Relaxed structures from a DFT study of Ru on Ge's site in Ge4Se3S (P-1)

They can include metastable forms and reference structures, such as a clean host or a free molecule. Learned potentials proposed many of the starting structures, and made any amorphous part.

A periodic cell (Ge31RuS8Se24, charge +1, atomic moments summing to 0.8 μB), relaxed in r2SCAN+rVV10 with forces of up to 0.14 eV/Å left:
64
Lattice="-11.7588 0.0165 -0.0215 3.5389 -2.9523 -10.8487 -3.7098 -11.5476 0.0072" pbc="T T T"
Ge -11.771 -13.4 -9.578
Ge -5.852 -13.441 -9.503
Ge -9.338 -10.553 -9.461
Ge -3.461 -10.571 -9.466
Ge -6.947 -7.682 -9.545
Ge -1.092 -7.662 -9.516
Ge -4.463 -4.81 -9.395
Ge 1.335 -4.802 -9.427
Se -3.588 -8.03 -9.263
Se -8.344 -13.804 -9.178
Se -2.509 -13.809 -9.243
Se -5.967 -10.916 -9.212
Se -0.105 -10.891 -9.236
Se -9.46 -8.023 -9.247
Se -7.019 -5.147 -9.236
Se -1.177 -5.139 -9.192
S -8.886 -10.89 -7.087
S -2.998 -10.925 -7.099
S -9.96 -5.11 -7.086
Se -7.628 -2.19 -7.089
Se -0.65 -8.053 -6.991
Se -6.529 -7.987 -7.03
S -4.082 -5.153 -7.033
Se -1.705 -2.255 -6.973
Ge -2.889 -13.345 -6.756
Ge -12.358 -10.581 -6.768
Ge -4.007 -7.594 -6.752
Ge -8.846 -13.288 -6.716
Ge -6.493 -10.524 -6.723
Ge -9.882 -7.545 -6.734
Ge -1.692 -4.804 -6.694
Ge -7.585 -4.709 -6.748
Ge -1.861 -7.087 -4.28
Ge -2.957 -1.303 -4.274
Ge -7.928 -6.885 -4.205
Ge -5.458 -3.968 -4.186
Ge -4.262 -9.86 -4.127
Ge -10.338 -9.597 -4.115
Ge 0.352 -3.818 -4.118
Se -10.586 -12.108 -3.887
Se -5.411 -6.497 -3.862
Se -11.229 -6.399 -3.886
S -9.116 -3.085 -3.88
Ru -13.087 -12.277 -3.797
S -7.928 -9.292 -3.831
S -3.045 -3.663 -3.81
S -1.863 -9.798 -3.704
Se -4.059 -12.325 -3.626
Se -2.435 -6.62 -1.762
Se -3.617 -0.693 -1.809
Se -4.896 -9.394 -1.687
Se -8.393 -6.267 -1.725
Se -6.032 -3.49 -1.712
Se -10.752 -9.248 -1.591
Ge -8.537 -3.74 -1.599
Se -11.87 -3.627 -1.608
Ge -7.422 -9.714 -1.496
Ge -6.12 -0.977 -1.476
Se -9.439 -0.694 -1.452
Ge -4.95 -6.878 -1.377
Ge -10.873 -6.697 -1.361
Ge -2.612 -4.072 -1.422
Ge -13.213 -9.665 -1.289
Ge -0.17 -1.161 -0.983

A periodic cell (Ge31RuS8Se24, charge +3, atomic moments summing to 0.8 μB), relaxed in r2SCAN+rVV10 with forces of up to 0.11 eV/Å left:
64
Lattice="-11.7588 0.0165 -0.0215 3.5389 -2.9523 -10.8487 -3.7098 -11.5476 0.0072" pbc="T T T"
Ge -11.813 -13.398 -9.566
Ge -5.881 -13.446 -9.503
Ge -9.354 -10.59 -9.477
Ge -3.477 -10.562 -9.471
Ge -6.926 -7.78 -9.533
Ge -1.093 -7.669 -9.526
Ge -4.393 -4.823 -9.367
Ge 1.315 -4.73 -9.445
Se -0.125 -10.903 -9.266
Se -9.457 -8.059 -9.266
Se -3.591 -8.012 -9.274
Se -8.356 -13.822 -9.166
Se -2.553 -13.784 -9.212
Se -5.977 -10.932 -9.205
Se -6.961 -5.223 -9.238
Se -1.156 -5.143 -9.212
S -9.954 -5.116 -7.159
S -8.911 -10.898 -7.106
S -3.022 -10.917 -7.102
Se -7.648 -2.212 -7.095
Se -0.646 -8.051 -7.005
Se -6.517 -8.006 -7.023
S -4.052 -5.167 -7.009
Se -1.695 -2.272 -6.958
Ge -0.617 -10.601 -6.768
Ge -9.877 -7.56 -6.774
Ge -7.593 -4.717 -6.762
Ge -8.861 -13.294 -6.721
Ge -2.894 -13.314 -6.721
Ge -6.516 -10.546 -6.71
Ge -3.987 -7.629 -6.745
Ge -1.669 -4.817 -6.682
Ge -1.824 -6.982 -4.358
Ge -2.868 -1.351 -4.333
Ge -7.923 -6.839 -4.224
Ge -5.392 -3.999 -4.246
Ge -4.301 -9.897 -4.12
Ge -10.371 -9.485 -4.127
Ge 0.328 -3.762 -4.082
Se -10.696 -12.031 -3.945
Se -5.41 -6.509 -3.853
Se -11.207 -6.345 -3.899
S -9.14 -3.043 -3.895
S -7.968 -9.241 -3.838
S -3.01 -3.688 -3.761
Ru -13.155 -12.246 -3.717
S -1.889 -9.828 -3.714
Se -4.082 -12.338 -3.502
Se -2.424 -6.663 -1.787
Se -3.697 -0.643 -1.844
Se -4.94 -9.417 -1.678
Se -8.389 -6.216 -1.717
Ge -8.521 -3.708 -1.67
Se -6.044 -3.443 -1.744
Se -10.751 -9.212 -1.595
Ge -6.142 -0.96 -1.628
Ge -7.464 -9.677 -1.509
Se -11.827 -3.684 -1.546
Ge -4.947 -6.905 -1.369
Ge -10.874 -6.645 -1.362
Ge -2.579 -4.138 -1.356
Se -9.316 -0.723 -1.401
Ge -13.203 -9.62 -1.345
Ge -11.769 -1.301 -0.678

A periodic cell (Ge31RuS8Se24, charge +3, atomic moments summing to 2.3 μB), relaxed in r2SCAN+rVV10 with forces of up to 0.24 eV/Å left:
64
Lattice="-11.7588 0.0165 -0.0215 3.5389 -2.9523 -10.8487 -3.7098 -11.5476 0.0072" pbc="T T T"
Ge -6.953 -7.713 -9.552
Ge -5.875 -13.458 -9.502
Ge -11.77 -13.421 -9.536
Ge -3.452 -10.581 -9.481
Ge -1.086 -7.699 -9.512
Ge -9.332 -10.59 -9.439
Ge -4.461 -4.822 -9.388
Ge 1.322 -4.78 -9.432
Se -3.585 -8.043 -9.277
Se -8.355 -13.82 -9.157
Se -2.514 -13.812 -9.218
Se -5.954 -10.937 -9.208
Se -0.092 -10.918 -9.234
Se -9.464 -8.052 -9.237
Se -7.022 -5.168 -9.235
Se -1.172 -5.178 -9.176
S -8.881 -10.921 -7.059
S -3.021 -10.945 -7.109
S -9.971 -5.148 -7.112
Se -0.65 -8.056 -6.984
Se -6.529 -8.007 -7.041
S -4.086 -5.185 -7.026
Se -1.697 -2.282 -6.976
Se -7.642 -2.209 -7.049
Ge -0.623 -10.614 -6.752
Ge -4.014 -7.636 -6.764
Ge -7.609 -4.726 -6.754
Ge -8.845 -13.313 -6.699
Ge -2.893 -13.349 -6.735
Ge -6.488 -10.537 -6.72
Ge -9.882 -7.573 -6.744
Ge -1.723 -4.824 -6.686
Ge -1.806 -6.914 -4.414
Ge -2.956 -1.3 -4.292
Ge -7.926 -6.855 -4.202
Ge -5.439 -3.973 -4.217
Ge -4.245 -9.883 -4.137
Ge -10.332 -9.512 -4.106
Ge 0.372 -3.771 -4.108
Se -10.682 -12.045 -3.867
Se -5.417 -6.497 -3.903
Se -11.2 -6.346 -3.873
S -7.945 -9.263 -3.84
S -3.043 -3.645 -3.817
S -9.117 -3.055 -3.845
Ru -13.106 -12.235 -3.721
S -1.829 -9.837 -3.742
Se -4.062 -12.346 -3.598
Se -2.443 -6.586 -1.838
Se -3.631 -0.663 -1.821
Se -4.881 -9.402 -1.701
Se -8.394 -6.265 -1.718
Se -6.032 -3.47 -1.747
Se -10.752 -9.219 -1.595
Ge -8.536 -3.739 -1.579
Se -11.873 -3.642 -1.594
Ge -7.409 -9.682 -1.495
Ge -6.105 -0.979 -1.494
Ge -13.22 -9.601 -1.362
Ge -4.938 -6.879 -1.424
Ge -2.621 -4.071 -1.419
Se -9.398 -0.67 -1.405
Ge -10.867 -6.672 -1.329
Ge -0.142 -1.217 -0.893

A periodic cell (Ge71RuS18Se54), relaxed in r2SCAN+rVV10 with forces of up to 0.12 eV/Å left:
144
Lattice="7.2487 8.5952 -10.8559 7.1351 8.7137 10.8612 10.3895 -8.62 10.8881" pbc="T T T"
S 5.5 6.303 -7.024
Se 7.92 9.204 -6.932
Ge 7.882 6.617 -6.62
Ge 7.544 4.624 -4.133
Ge 13.427 4.607 -4.09
Ge 10.018 7.585 -4.12
Ge 12.321 10.395 -4.132
Se 10.069 5.03 -3.839
S 12.401 7.974 -3.782
Se 7.064 5.189 -1.685
Ge 6.891 7.773 -1.67
Se 9.434 7.975 -1.679
Se 11.751 10.863 -1.673
Se 4.692 2.195 -1.616
Se 10.575 2.153 -1.6
Se 12.974 5.07 -1.601
Ge 9.208 10.505 -1.54
Ge 11.697 13.394 -1.453
Ge 13.904 1.83 -1.398
Ge 2.164 1.854 -1.413
Ge 8.039 1.857 -1.394
Ge 4.583 4.752 -1.382
Ge 12.832 7.617 -1.412
Ge 10.462 4.688 -1.336
Ge 6.036 1.046 1.361
Ge 8.462 3.912 1.426
Ge 14.315 3.924 1.406
Ge 10.831 6.827 1.351
Ge 13.271 9.678 1.422
Ge 15.645 12.583 1.359
Ge 12.035 1.022 1.461
Ge 17.788 1.022 1.463
Ge 16.763 6.677 1.473
Se 5.935 3.588 1.634
Se 8.322 6.458 1.607
Se 10.741 9.358 1.618
Se 13.128 12.22 1.625
Se 3.538 0.665 1.698
Se 9.519 0.652 1.692
Se 11.813 3.563 1.662
Se 14.221 6.452 1.662
Se 16.678 9.224 1.704
Se 15.558 15.107 1.716
Se 15.359 0.671 1.955
Se 17.698 3.478 1.953
S 4.15 -2.255 3.823
S 10.041 -2.242 3.839
S 3.093 3.565 3.834
S 8.895 3.552 3.802
S 14.653 3.638 3.825
S 7.833 9.322 3.778
S 13.711 9.322 3.797
Se 10.151 12.239 3.834
Se 6.49 0.703 3.852
Se 11.229 6.489 3.855
Se 16.059 12.192 3.853
Se 12.474 0.702 3.993
Se 17.148 6.286 4.009
Ge 6.536 -1.858 4.149
Ge 5.473 3.963 4.13
Ge 7.899 6.903 4.099
Ge 13.75 6.908 4.147
Ge 10.217 9.689 4.108
Ge 12.684 12.593 4.12
Ge 18.59 12.621 4.142
Ge 12.437 -1.878 4.188
Ge 3.216 1.149 4.236
Ge 8.998 1.129 4.163
Ge 11.268 3.94 4.15
Ge 19.688 6.822 4.182
Ge 16.103 9.654 4.167
Ge 14.967 1.344 4.426
Ge 16.951 3.717 4.403
Ru 17.09 1.601 5.849
Ge 14.608 -1.056 6.626
Ge 19.354 4.721 6.676
Ge 12.043 -3.993 6.775
Ge 8.629 -1.021 6.767
S 16.976 -0.643 6.793
Ge 10.834 1.822 6.766
Se 19.374 2.164 6.795
Ge 7.528 4.77 6.765
Ge 13.304 4.861 6.769
Ge 9.867 7.577 6.768
Ge 21.638 7.577 6.785
Ge 15.707 7.675 6.775
Ge 12.347 10.546 6.758
Ge 18.237 10.53 6.773
Se 8.699 -3.577 7.038
Se 14.571 -3.601 7.003
Se 7.581 2.215 7.04
Se 13.316 2.284 6.961
S 15.705 5.269 7.005
Se 12.4 7.992 7.039
Se 18.266 7.986 7.037
S 11.002 -0.616 7.073
S 9.919 5.149 7.086
S 21.718 5.151 7.065
S 14.732 10.919 7.097
S 20.628 10.9 7.098
Se 16.427 2.207 8.307
Se 14.051 -0.657 9.108
Ge 16.25 4.565 9.223
Se 18.775 5.047 9.151
Se 6.998 5.113 9.25
Se 9.194 -6.44 9.297
Se 11.616 -3.525 9.268
Se 8.112 -0.67 9.253
Ge 14.112 1.892 9.301
Se 10.491 2.246 9.275
Se 12.869 5.127 9.268
Se 9.44 8.016 9.263
Se 15.305 8.031 9.277
Se 21.192 7.997 9.282
Ge 11.518 -0.961 9.414
Ge 9.102 -3.891 9.535
Ge 7.991 1.867 9.546
Ge 10.342 4.792 9.458
Ge 18.669 7.583 9.517
Ge 6.922 7.652 9.524
Ge 12.788 7.663 9.547
Ge 15.344 -1.797 12.21
Ge 14.291 3.966 12.233
Ge 20.148 3.976 12.219
Ge 11.943 1.022 12.326
Ge 17.793 1.059 12.296
Ge 10.831 6.84 12.332
Ge 16.74 6.825 12.333
Ge 12.961 -4.747 12.384
Ge 22.608 6.858 12.39
Se 12.829 -2.195 12.532
Se 15.26 0.747 12.47
Se 11.77 3.577 12.514
Se 17.631 3.605 12.465
Se 14.203 6.516 12.527
Se 20.08 6.518 12.55
Se 15.761 -2.108 14.718
S 12.365 0.666 14.694
Se 14.684 3.636 14.744
Ge 14.755 1.077 14.98
Ge 17.218 4.039 14.982
Ge 16.858 1.928 17.661
Se 16.918 -0.628 17.909
S 19.245 2.298 17.965

A periodic cell (Ge71RuS18Se54, charge -2), relaxed in r2SCAN+rVV10:
144
Lattice="7.2487 8.5952 -10.8559 7.1351 8.7137 10.8612 10.3895 -8.62 10.8881" pbc="T T T"
S 5.484 6.332 -7.019
Se 7.945 9.247 -6.898
Ge 7.856 6.664 -6.6
Ge 13.423 4.629 -4.077
Ge 7.539 4.666 -4.119
Ge 10.012 7.635 -4.1
Ge 12.29 10.46 -4.067
Se 9.245 10.817 -3.919
Se 10.062 5.069 -3.826
S 12.391 8.021 -3.773
Se 7.08 5.212 -1.659
Ge 6.901 7.806 -1.66
Se 4.696 2.225 -1.605
Se 10.569 2.19 -1.604
Se 12.984 5.105 -1.595
Se 9.454 7.998 -1.646
Se 11.952 10.879 -1.559
Ge 2.169 1.903 -1.394
Ge 8.035 1.889 -1.39
Ge 4.601 4.776 -1.361
Ge 12.827 7.657 -1.41
Ge 9.395 10.545 -1.421
Ge 11.798 13.423 -1.382
Ge 13.931 1.856 -1.334
Ge 10.471 4.724 -1.328
Ge 6.036 1.027 1.396
Ge 11.895 1.02 1.439
Ge 10.87 6.826 1.389
Ge 15.63 12.611 1.38
Ge 17.708 1.036 1.468
Ge 8.509 3.889 1.462
Ge 16.785 6.692 1.511
Ge 13.308 9.685 1.455
Se 9.332 0.677 1.567
Se 5.973 3.578 1.647
Se 11.829 3.584 1.641
Ge 14.378 3.869 1.561
Se 8.357 6.447 1.639
Se 10.773 9.365 1.648
Se 3.503 0.684 1.679
Se 14.248 6.45 1.651
Se 16.687 9.251 1.694
Se 13.129 12.229 1.651
Se 15.523 15.134 1.729
Se 15.313 0.689 1.977
Se 17.675 3.488 2
S 9.911 -2.25 3.784
S 4.107 -2.235 3.821
S 8.954 3.51 3.816
S 7.854 9.335 3.791
S 13.745 9.321 3.818
Se 6.467 0.694 3.865
Se 12.083 0.759 3.904
S 3.121 3.548 3.856
S 14.615 3.705 3.933
Se 5.402 6.497 3.854
Se 11.28 6.482 3.881
Se 16.058 12.212 3.872
Se 17.17 6.332 4.024
Ge 6.499 -1.832 4.132
Ge 9.108 1.059 4.085
Ge 5.503 3.936 4.138
Ge 11.332 3.904 4.121
Ge 7.924 6.91 4.118
Ge 13.815 6.876 4.126
Ge 10.236 9.725 4.126
Ge 12.685 12.646 4.14
Ge 18.574 12.65 4.146
Ge 12.274 -1.715 4.172
Ge 3.243 1.118 4.194
Ge 19.668 6.838 4.209
Ge 16.128 9.665 4.161
Ge 16.892 3.638 4.492
Ge 15.074 1.27 4.896
Ru 17.208 1.672 5.922
Ge 14.591 -1.046 6.631
Ge 19.47 4.681 6.707
Ge 12.045 -3.953 6.771
Ge 8.614 -0.975 6.772
S 16.973 -0.632 6.826
Ge 10.873 1.845 6.753
Ge 7.582 4.793 6.789
Ge 13.374 4.886 6.75
Ge 9.899 7.604 6.778
Ge 21.68 7.588 6.814
Ge 15.75 7.686 6.753
Ge 12.363 10.58 6.768
Ge 18.259 10.552 6.78
Se 14.579 -3.583 7.016
Se 8.695 -3.539 7.047
Se 13.378 2.308 6.984
S 15.765 5.291 7.032
S 10.999 -0.593 7.08
Se 7.63 2.258 7.056
S 9.972 5.185 7.11
S 21.827 5.183 7.125
Se 12.417 8.026 7.054
Se 18.297 8.013 7.055
S 20.64 10.926 7.139
S 14.741 10.953 7.097
Se 16.539 2.242 8.367
Se 14.056 -0.623 9.137
Se 18.827 5.089 9.178
Se 9.213 -6.395 9.314
Se 11.626 -3.482 9.276
Se 8.109 -0.629 9.261
Ge 14.194 1.916 9.33
Se 10.563 2.27 9.265
Ge 16.316 4.599 9.26
Se 7.076 5.164 9.285
Se 12.922 5.156 9.26
Se 21.225 8.029 9.308
Se 9.467 8.07 9.275
Se 15.326 8.066 9.256
Ge 11.524 -0.917 9.431
Ge 9.108 -3.847 9.55
Ge 8.039 1.913 9.546
Ge 10.406 4.812 9.478
Ge 18.707 7.611 9.548
Ge 6.959 7.7 9.559
Ge 12.821 7.688 9.56
Ge 15.359 -1.82 12.239
Ge 14.258 3.961 12.23
Ge 20.151 4.04 12.239
Ge 11.946 1.032 12.337
Ge 17.826 1.052 12.306
Ge 16.648 6.843 12.271
Ge 10.787 6.861 12.328
Ge 12.927 -4.752 12.419
Ge 22.569 6.954 12.367
Se 15.288 0.73 12.48
Se 11.751 3.583 12.512
Se 17.634 3.598 12.457
Se 14.127 6.499 12.497
Se 12.843 -2.193 12.557
Se 20.036 6.567 12.559
S 12.377 0.692 14.704
Se 14.671 3.626 14.741
Se 20.541 3.65 14.74
Ge 14.761 1.074 14.986
Ge 17.19 4.062 14.957
Ge 16.863 1.97 17.68
Se 16.947 -0.577 17.937
S 19.25 2.339 17.978

A periodic cell (Ge71RuS18Se54, charge -1, atomic moments summing to 0.8 μB), relaxed in r2SCAN+rVV10:
144
Lattice="7.2487 8.5952 -10.8559 7.1351 8.7137 10.8612 10.3895 -8.62 10.8881" pbc="T T T"
S 5.509 6.318 -7.02
Se 7.952 9.232 -6.91
Ge 7.885 6.642 -6.618
Ge 13.428 4.636 -4.083
Ge 7.545 4.661 -4.128
Ge 10.022 7.627 -4.115
Ge 12.321 10.444 -4.105
Se 9.138 10.833 -4.012
Se 10.069 5.065 -3.835
S 12.405 8.012 -3.779
Se 7.075 5.207 -1.674
Ge 6.907 7.797 -1.668
Se 9.452 8.003 -1.668
Se 4.693 2.227 -1.618
Se 10.576 2.186 -1.607
Se 12.981 5.1 -1.598
Se 11.861 10.884 -1.62
Ge 9.31 10.545 -1.493
Ge 2.166 1.894 -1.411
Ge 8.043 1.881 -1.396
Ge 13.915 1.86 -1.369
Ge 4.592 4.782 -1.383
Ge 12.837 7.648 -1.412
Ge 11.758 13.422 -1.422
Ge 10.469 4.72 -1.335
Ge 6.044 1.051 1.369
Ge 8.491 3.917 1.433
Ge 10.854 6.833 1.362
Ge 13.288 9.692 1.43
Ge 15.642 12.607 1.363
Ge 11.964 1.017 1.462
Ge 17.741 1.032 1.481
Ge 14.355 3.89 1.49
Ge 16.777 6.692 1.492
Se 9.418 0.675 1.616
Se 5.959 3.599 1.63
Se 8.342 6.466 1.614
Se 10.755 9.369 1.625
Se 13.132 12.234 1.63
Se 3.529 0.686 1.679
Se 11.83 3.574 1.652
Se 14.243 6.448 1.66
Se 16.68 9.247 1.694
Se 15.547 15.131 1.716
Se 15.339 0.692 2.02
Se 17.694 3.49 1.976
S 4.131 -2.232 3.82
S 9.967 -2.234 3.811
S 8.929 3.543 3.799
S 3.118 3.566 3.833
Se 5.389 6.516 3.834
S 7.84 9.34 3.774
S 13.729 9.333 3.801
Se 10.152 12.259 3.841
Se 6.486 0.712 3.853
Se 12.255 0.729 3.945
S 14.653 3.682 3.889
Se 11.257 6.496 3.862
Se 16.057 12.213 3.858
Se 17.165 6.318 4.016
Ge 6.521 -1.836 4.138
Ge 9.041 1.105 4.107
Ge 11.305 3.931 4.127
Ge 5.496 3.961 4.124
Ge 7.913 6.919 4.1
Ge 13.782 6.908 4.134
Ge 10.224 9.715 4.108
Ge 12.687 12.62 4.123
Ge 18.582 12.645 4.143
Ge 12.347 -1.773 4.181
Ge 3.246 1.142 4.201
Ge 19.682 6.836 4.19
Ge 16.117 9.669 4.162
Ge 16.952 3.698 4.451
Ge 15.026 1.358 4.679
Ru 17.169 1.642 5.891
Ge 14.631 -1.033 6.601
Ge 10.853 1.84 6.735
Ge 19.433 4.723 6.689
Ge 13.348 4.888 6.749
Ge 12.044 -3.956 6.763
Ge 8.626 -0.985 6.766
S 16.994 -0.634 6.807
Ge 7.562 4.794 6.773
Ge 9.89 7.606 6.767
Ge 21.663 7.601 6.801
Ge 15.738 7.691 6.763
Ge 12.364 10.574 6.759
Ge 18.25 10.556 6.773
Se 14.575 -3.569 6.996
Se 8.701 -3.544 7.041
Se 7.612 2.248 7.044
Se 13.349 2.306 6.953
S 15.744 5.288 7.014
Se 12.415 8.019 7.042
Se 18.287 8.017 7.046
S 11.006 -0.595 7.071
S 9.953 5.182 7.088
S 21.79 5.188 7.091
S 14.744 10.949 7.093
S 20.635 10.93 7.115
Se 16.496 2.227 8.33
Se 14.065 -0.628 9.091
Ge 16.295 4.587 9.236
Se 18.811 5.083 9.161
Se 9.203 -6.405 9.305
Se 11.625 -3.489 9.264
Se 8.119 -0.638 9.253
Ge 14.162 1.915 9.292
Se 10.541 2.266 9.258
Se 12.903 5.149 9.253
Se 7.047 5.154 9.262
Se 21.214 8.032 9.299
Se 9.46 8.057 9.262
Se 15.323 8.054 9.266
Ge 11.533 -0.928 9.414
Ge 9.111 -3.856 9.541
Ge 8.03 1.904 9.541
Ge 10.379 4.809 9.455
Ge 18.694 7.613 9.533
Ge 6.947 7.692 9.535
Ge 12.814 7.684 9.549
Ge 15.354 -1.792 12.217
Ge 14.277 3.978 12.227
Ge 20.155 4.022 12.228
Ge 11.941 1.039 12.328
Ge 17.803 1.067 12.29
Ge 16.692 6.844 12.303
Ge 10.818 6.859 12.326
Ge 12.949 -4.739 12.392
Ge 22.59 6.928 12.391
Se 12.84 -2.182 12.538
Se 15.267 0.755 12.466
Se 11.761 3.594 12.51
Se 17.636 3.611 12.455
Se 14.162 6.521 12.509
Se 20.061 6.557 12.554
S 12.372 0.686 14.693
Se 14.678 3.643 14.738
Ge 14.757 1.087 14.977
Ge 17.203 4.064 14.96
Ge 16.864 1.961 17.671
Se 16.937 -0.591 17.915
S 19.25 2.332 17.964

A periodic cell (Ge31RuS8Se24, charge -2), relaxed in r2SCAN+rVV10 with forces of up to 0.14 eV/Å left:
64
Lattice="-11.7588 0.0165 -0.0215 3.5389 -2.9523 -10.8487 -3.7098 -11.5476 0.0072" pbc="T T T"
Ge -11.722 -13.31 -9.46
Ge -6.948 -7.689 -9.511
Ge -1.029 -7.567 -9.464
Ge -5.716 -13.445 -9.378
Ge -9.393 -10.6 -9.396
Ge -4.403 -4.828 -9.381
Ge 1.404 -4.653 -9.418
Ge -3.374 -10.534 -9.348
Se -1.122 -4.989 -9.285
Se -8.254 -13.847 -9.151
Se -5.923 -10.9 -9.243
Se -9.46 -8.042 -9.201
Se -3.56 -7.978 -9.237
Se -6.951 -5.14 -9.237
Se -2.392 -13.693 -8.974
Se -0.06 -10.927 -8.843
S -8.778 -10.935 -7.06
S -9.892 -5.108 -7.106
S -3.115 -10.757 -6.964
Se -6.501 -8.023 -7.029
Se -0.739 -7.76 -7.009
S -3.95 -5.164 -7.032
Se -7.533 -2.318 -6.942
Se -1.535 -2.202 -6.889
Ge -6.384 -10.568 -6.759
Ge -3.958 -7.576 -6.741
Ge -10.034 -7.514 -6.719
Ge -7.505 -4.866 -6.728
Ge -1.501 -4.876 -6.741
Ge -8.681 -13.325 -6.635
Ge -2.748 -13.02 -6.462
Ge -12.454 -10.8 -6.029
Ru -8.819 -1.42 -5.048
Ge -10.241 -9.738 -4.267
Ge -11.189 -4.002 -4.248
Ge -6.99 -12.65 -4.112
Se -10.207 -12.314 -4.075
Ge -4.553 -9.641 -4.07
Ge -7.976 -6.899 -4.131
Ge -2.111 -6.849 -4.12
Ge -5.487 -3.925 -4.111
Se -11.341 -6.559 -3.864
S -8.863 -3.808 -3.945
Se -4.51 -12.188 -3.849
S -7.856 -9.344 -3.816
S -2.133 -9.245 -3.836
Se -5.45 -6.472 -3.804
S -3.116 -3.517 -3.762
Se -9.448 -0.784 -2.567
Se -10.825 -9.439 -1.751
Se -11.826 -3.58 -1.752
Se -6.04 -3.56 -1.662
Ge -13.321 -9.967 -1.647
Se -4.968 -9.32 -1.556
Se -8.407 -6.514 -1.617
Se -2.521 -6.411 -1.613
Ge -8.579 -3.928 -1.585
Se -3.74 -0.636 -1.643
Ge 0.019 -1.066 -1.519
Ge -6.299 -1.018 -1.531
Ge -7.522 -9.65 -1.439
Ge -10.914 -6.915 -1.37
Ge -2.591 -3.86 -1.413
Ge -5.034 -6.782 -1.296

A periodic cell (Ge71RuS18Se54, charge -2), relaxed in r2SCAN+rVV10:
144
Lattice="7.2487 8.5952 -10.8559 7.1351 8.7137 10.8612 10.3895 -8.62 10.8881" pbc="T T T"
S 5.539 6.329 -7.013
Se 7.909 9.209 -6.918
Ge 7.944 6.638 -6.674
Ge 10.439 9.795 -6.61
Ge 13.422 4.639 -4.087
Ge 7.5 4.667 -4.064
Ge 9.988 7.613 -4.11
Ge 12.29 10.424 -4.132
S 6.635 7.721 -3.914
Se 4.177 4.953 -3.832
Se 10.042 5.063 -3.831
S 12.382 8.002 -3.786
Se 9.438 7.988 -1.657
Se 11.75 10.885 -1.666
Se 4.668 2.147 -1.589
Se 10.553 2.182 -1.599
Se 7.107 5.036 -1.57
Se 12.971 5.095 -1.602
Ge 6.906 7.621 -1.557
Ge 9.192 10.526 -1.553
Ge 11.684 13.415 -1.461
Ge 8.018 1.841 -1.393
Ge 13.882 1.848 -1.389
Ge 2.14 1.854 -1.39
Ge 12.819 7.645 -1.42
Ge 4.592 4.686 -1.321
Ge 10.455 4.72 -1.334
Ge 6.039 1.074 1.367
Ge 8.492 3.911 1.448
Ge 10.849 6.831 1.372
Ge 16.75 6.884 1.428
Ge 15.681 12.631 1.382
Ge 12.068 1.039 1.49
Ge 17.795 1.169 1.457
Ge 13.318 9.692 1.452
Se 5.965 3.604 1.649
Ge 14.416 3.933 1.555
Se 8.333 6.463 1.63
Se 14.214 6.487 1.629
Se 10.775 9.37 1.633
Se 16.632 9.463 1.566
Se 13.154 12.24 1.632
Se 3.536 0.733 1.701
Se 9.533 0.673 1.679
Se 11.86 3.575 1.658
Se 15.557 15.182 1.675
Se 15.374 0.752 1.965
Se 17.701 3.575 2.022
S 4.156 -2.179 3.809
S 10.056 -2.228 3.842
S 3.102 3.607 3.832
S 8.93 3.554 3.812
S 7.845 9.338 3.786
S 13.776 9.318 3.806
Se 10.177 12.257 3.844
Se 16.081 12.266 3.848
Se 6.502 0.728 3.859
S 14.643 3.713 3.934
Se 11.262 6.495 3.867
Se 17.048 6.737 3.885
Se 12.484 0.719 4.004
Ge 6.541 -1.819 4.136
Ge 11.329 3.941 4.132
Ge 5.462 3.98 4.139
Ge 7.889 6.913 4.113
Ge 13.815 6.904 4.109
Ge 16.205 9.604 4.082
Ge 10.234 9.707 4.113
Ge 12.719 12.625 4.124
Ge 12.462 -1.83 4.198
Ge 9.021 1.135 4.151
Ge 19.517 7 4.153
Ge 15.069 1.468 4.463
Ge 17.081 3.677 4.908
Ru 17.051 1.497 5.889
Ge 19.349 4.779 6.606
Ge 14.694 -1.107 6.658
Ge 10.845 1.826 6.744
Ge 13.308 4.835 6.743
Ge 15.7 7.667 6.749
Ge 12.051 -3.991 6.794
Ge 8.63 -1.006 6.758
Se 19.361 2.19 6.795
Ge 7.514 4.795 6.76
Ge 9.86 7.592 6.766
Ge 21.625 7.578 6.767
Ge 12.351 10.545 6.777
Ge 18.21 10.571 6.774
Se 7.564 2.245 7.026
Se 13.318 2.271 6.993
S 15.712 5.246 7.003
Se 12.385 7.986 7.049
Se 18.254 8.017 7.027
Se 8.697 -3.556 7.062
S 10.999 -0.607 7.078
S 9.909 5.172 7.086
S 21.74 5.156 7.051
S 14.721 10.916 7.111
S 20.609 10.93 7.104
Se 16.432 2.131 8.349
Se 14.042 -0.675 9.141
Se 18.756 5.067 9.117
Se 8.097 -0.635 9.237
Se 10.472 2.273 9.247
Ge 16.261 4.516 9.227
Se 6.983 5.133 9.248
Se 9.173 -6.42 9.306
Se 11.611 -3.515 9.283
Ge 14.116 1.86 9.339
Se 12.866 5.121 9.252
Se 9.418 8.028 9.265
Se 15.315 8.002 9.254
Se 21.174 8.013 9.276
Ge 11.517 -0.952 9.433
Ge 7.971 1.903 9.532
Ge 10.338 4.812 9.457
Ge 12.798 7.647 9.55
Ge 18.65 7.591 9.514
Ge 6.899 7.671 9.532
Ge 9.1 -3.872 9.581
Ge 15.309 -1.784 12.221
Ge 14.312 4.019 12.219
Ge 20.188 4.006 12.231
Ge 17.831 1.062 12.3
Ge 11.92 1.163 12.259
Ge 10.826 6.92 12.316
Ge 16.771 6.851 12.338
Ge 12.88 -4.68 12.365
Ge 22.636 6.94 12.411
Se 12.797 -2.116 12.53
Se 15.293 0.768 12.457
Se 17.667 3.617 12.462
Se 11.789 3.703 12.478
Se 14.23 6.552 12.513
Se 20.106 6.547 12.554
S 12.363 0.836 14.633
Se 15.757 -2.09 14.727
Se 14.712 3.68 14.73
Ge 14.743 1.129 14.949
Ge 11.326 4.099 14.975
Ge 17.245 4.061 14.974
Ge 16.833 1.953 17.673
Se 16.901 -0.6 17.911
S 19.218 2.303 17.983
